Calculated properties

formula  space group  method  enthalpy of formation [eV/atom]  expt.
FeTi₂VO₇  #2  r²SCAN+U  -2.74  -
Hf₅Si₃C  #193  r2SCAN  -0.88  -
NaLi2MoF6  R3  r²SCAN+U  -2.98  -
ZrOS  #62  PBE  -2.38  -
K₂Li₁₄Zr₃O₁₄  #71  r2SCAN  -2.49  -
PdI2Br  C2/m  r²SCAN+rVV10  -0.25  -
NaAg₂PS₄  #121  r2SCAN  -0.53  -
Sn₄Ge₂SbAs₃  #156  r2SCAN  -0.01  -
Zn(HSeO₃)₂·2H₂O  #14  r²SCAN+rVV10  -1.04  Zn(HSeO3)2(H2O)2 (phase not stated): formation enthalpy -1775.3 kJ/mol (single crystal, 298.15 K, solution calorimetry)
Be₄Al₄C₅  #160  PBE  -0.11  -
La₃Au₃Sb₄  #220  PBE  -0.96  -
Ti₂FeRh₅B₂  #127  r2SCAN  -0.65  -
Na2Cr2TcO6  Cm  r²SCAN+U  -2.12  -
CaAl₂SiO₆  #14  r2SCAN  -3.29  CaAl2SiO6 (Ca-Al pyroxene, C2/c): formation enthalpy -3.4191 eV/atom (298.15 K)
TlTaKrCl₆  #216  r²SCAN+rVV10  -1.41  -
NpBe₂Si₂  #12  r2SCAN  -0.33  -
Tl₂Cd₃(CN₂)₄  #12  r²SCAN+rVV10  -0.01  -
Li₃Mn₄O₇  #146  r²SCAN+U  -2.11  -
Co₄Be₃As  #65  r2SCAN  -0.20  -
SbIBr₂Cl₈  #2  r²SCAN+D4  -0.50  -
Fe₅Rh₃  #229  PBE  -0.04  -
LuMn₂Ge₂  #139  PBE  -0.42  -
CoBr3  Cmc21  r2SCAN  -0.45  -
Na₂Ba₂SnO₅  #123  r2SCAN  -2.13  -